Calculated properties

| crystal | space group | system | theory | remark | result |
|---|---|---|---|---|---|
| Hf29RuN40 | C2/m | - | r2SCAN | - | mass density 10.64 g/cm^3; energy relative to competing phases 27 meV/atom; atomisation energy per atom 7.25 eV atom⁻¹ |
| Sr5Ni8Co10O36 | P-1, No. 2 | - | r2SCAN+U | - | mass density 4.85 g/cm^3; energy relative to competing phases 23 meV/atom |
| Li6InSn8Br24 | C2, No. 5 | - | HSEsol | - | calculated E_gap 2.35 eV |
| HfOs2Al2 | I4/mmm | - | r2SCAN | - | G-modulus 146 GPa; Young's modulus (Y) 360 GPa |
| La3ScS | P4/nmm, No. 129 | - | r2SCAN+rVV10 | the magnetic order is undecided | net spin moment 0.11 μB per atom |
| Na8GdGa5Ge6O24(BH4)2 | P-4 | - | HSE06 | - | calculated E_g (direct) 5.48 eV |
| Cs2TeF4 | P4/mmm, No. 123 | - | r2SCAN+rVV10 | - | ΔE_f -2.45 eV atom⁻¹ |
| Ni7Pt2B8(001) slab | C2/m, No. 12 | slab: large | r2SCAN | - | H adsorption energy (r2SCAN) -0.33 eV; S adsorption energy (r2SCAN) -1.04 eV; E_ads(H) − E_ads(S) (r2SCAN) 0.71 eV |
| double perovskite La2MgGeO6 | - | element: O, temperature: 1200, vacancies: 2 | PET-MAD corrected by r2SCAN+U, by classical dynamics | - | log₁₀ of the oxygen self-diffusion coefficient (or its upper limit) from molecular dynamics with a DFT-corrected interatomic potential at 1200 K with 2% of O sites vacant -6.32 cm²/s; logarithm of the oxygen ion conductivity (or its upper limit) at 1200 K with 2% vacancies on the oxygen sublattice -0.79 log₁₀ of S/cm; Arrhenius barrier E_act for O diffusion at a vacancy fraction of 2% on O sites, by MD with a DFT-corrected force field 0.45 eV |
| Cd2Si3Se8 | P-4 | - | r2SCAN | - | G-modulus 16 GPa; Young's modulus (Y) 40 GPa |
| FeSn(BO3)2 | R-3, No. 148 | - | r2SCAN | - | surface energy weighted by Wulff facet area fractions 0.95 J/m²; area fraction of the dominant facet family in the Wulff shape 47 %; Wulff shape flatness 1.23; elongation of the Wulff shape 1; sphericity of the equilibrium crystal shape 0.90; E_form (5 nm NP) -2.050 eV atom⁻¹ |
| Fe5(BO3)4 | P-1, No. 2 | - | r2SCAN+U | - | energy relative to competing phases 58 meV/atom |
| LiTcP | P4/nmm, No. 129 | - | r2SCAN | - | net spin moment 0.00 μB per atom |
| Ca20PbHgSn6As6Se18 | P-31m, No. 162 | - | r2SCAN+rVV10 | - | ΔE_f -1.71 eV atom⁻¹ |
| PdAl4F15 | C2/c, No. 15 | - | HSE06 | - | calculated E_gap 2.65 eV |
| K2SrO2 | Pbcn, No. 60 | - | r2SCAN+rVV10 | - | average volume per atom 21.3 A^3/atom |
| Ni4Al2Ti9O25 | P21/m, No. 11 | - | r2SCAN | - | net spin moment 0.00 μB per atom |
| NaTa12Nb4W5TeSe | P4mm, No. 99 | - | r2SCAN | - | average volume per atom 18.0 A^3/atom |
| Pd8Zr33N30 | I4/mmm | (001) surface | learned potential, on a structure that it relaxed and DFT didn't | - | ΔE_H* (MLFF energy and relaxation, not DFT-relaxed) -0.28 eV; ML-potential ΔE_ads(OH) on the ML-relaxed, not DFT-relaxed, structure -1.76 eV; machine-learning force field (MLFF) ΔE_ads(H) − ΔE_ads(OH) after MLFF relaxation with no DFT refinement 1.48 eV |
| MoGaGe | Fdd2 | slab: large | r2SCAN | - | O adsorption energy (r2SCAN) -0.51 eV |
| Zr4O2N3 | R-3m | - | r2SCAN | - | ΔE_f -2.42 eV atom⁻¹ |
| Ba2CuNbO6(111) slab | Fm-3m, No. 225 | - | r2SCAN | - | H adsorption energy at an anion site -2.32 eV |
| Hf6Ga2Pb3C3 | P-3m1, No. 164 | - | r2SCAN | - | net spin moment 0.00 μB per atom |
| magnesium metavanadate | Pbcn, No. 60 | - | r2SCAN+U | - | mass density 3.08 g/cm^3; energy relative to competing phases 8 meV/atom |
| BaCa2Ru4Si4 | I4mm, No. 107 | - | r2SCAN | - | G-modulus 32 GPa; Young's modulus (Y) 74 GPa |
| Zr5Si3C(21-30) slab | P63/mcm, No. 193 | - | r2SCAN | - | E_vac − E_F 4.39 eV |
| Si5O(AsO4)6 | R-3, No. 148 | - | DD-r2SCANH with spin-orbit coupling | - | calculated E_gap 8.26 eV |
| Ti4Au2SiC2(0001) slab | P63/mmc, No. 194 | - | r2SCAN | - | γ_surf 0.81 J/m² |
| ScHf2N | P3m1, No. 156 | - | r2SCAN | - | average volume per atom 17.0 A^3/atom |
| K4AlSe3 | C2/m, No. 12 | - | r2SCAN+rVV10 | - | average volume per atom 32.0 A^3/atom |
| KCu2NiO6 | Cmcm | - | r2SCAN | - | average volume per atom 13.5 A^3/atom |
| AcHfN2 | R-3m, No. 166 | - | r2SCAN | - | bulk modulus B_0 179 GPa |